Simulation summary

r²SCAN predicts that tellurium substituting for oxygen (Te(O)) in zincite (zinc monoxide) (charge 0, atom: Zn with 3 O at 1.96 Å and 1 Te at 2.47 Å, 2.5 Å from the defect) has a ground-state q_Bader(Zn) of 1.10 e and a defect-induced change in the Bader charge on zinc of -0.17 e.

r²SCAN on r²SCAN+rVV10 geometries gives a surface Zn atom (bonded to 3 O, and to O of the adsorbate; 1.5 Å below the adsorbate-free surface's top heavy atom) beside intact adsorbed AlMe2(OiPr) on clean amorphous InGaZnO4 surface (θ = 0.86 nm⁻²) (remark: one small patch, and a learned potential made the glass) a ground-state partial charge on Zn from Bader analysis of 1.32 e and a Bader charge of Zn with the core hole (hole charge included) of 1.91 e.